Simulation summary

tetragonal Ba2V5As5 (space group No. 87) by r2SCAN -> magnetic moment 0.0 μB/atom
Ca2WAl (space group P2/m) by r2SCAN -> heat of formation 0.0 eV atom⁻¹
Cu3ZrO5 (space group P-1) by r2SCAN -> magnetic moment 0.0 μB/atom
double perovskite Ca2ScSbO6, (11-1) slab by r2SCAN -> E_surf 1.4 J m⁻²
monoclinic ordered Hg0.5Zn0.5Sb (space group No. 11) by r2SCAN+rVV10 -> magnetic moment 0.0 μB/atom
monoclinic C12H8N4S2 (space group No. 14) by G0W0 with the Bethe-Salpeter equation (from r2SCAN) (remark: estimated for the indirect exciton, with the direct one at 1.52 eV) -> theoretical Eg^opt (G0W0+BSE) 1.34 eV
trigonal Sc2VON2 (space group No. 164) by a search for other structures (r2SCAN, from learned potentials' guesses) -> ΔE from this crystal to the lowest-energy alternative found by structure search 157 meV atom⁻¹
tetragonal Sr2Pb2HoCu3O8 (space group No. 123) by r2SCAN -> density ρ 7.85 g/cm^3, decomposition energy (negative if stable) 15 meV atom⁻¹
Y12Fe5Pb (space group Immm), double counting: fixed, bands: r2scan, kelvin: 300 by r2SCAN+DMFT at 300 K with a fixed double counting -> magnetic-ion share of the DMFT DOS at the gap edge where that share is smaller (0 if gapless or if a wide band sets the gap) 0.00 %
tetragonal Np3Si (space group No. 139) by r2SCAN -> maximum local magnetic moment 3.37 μB, magnetisation μ0M 0.00 T, Fermi-level spin polarization magnitude 0.00 %, E(lowest non-FM order) − E(FM) -40 meV per magnetic atom
AlWO4 (space group P21/m) by r2SCAN+U -> magnetic moment 0.0 μB/atom
monoclinic LiSbSe2 (space group No. 15) by r2SCAN+rVV10 -> magnetic moment 0.0 μB/atom
hexagonal La2Re3O9 (space group No. 176) by HSE06 -> theoretical Eg 2.5 eV
orthorhombic ZnGe2(NH3)2(CH3)2S4 (space group No. 24), (100) slab by r2SCAN -> E_surf 0.1 J m⁻²
orthorhombic Ca3La2N4 (space group No. 58) by r2SCAN -> volume 18 Å³/atom
monoclinic BaCu2NbN3 (space group No. 11), no spin by r2SCAN -> density ρ 6.64 g/cm^3, crystal binding energy relative to isolated atoms 4.98 eV atom⁻¹, electronic density of states at the Fermi level N(EF) 0.037 per eV per atom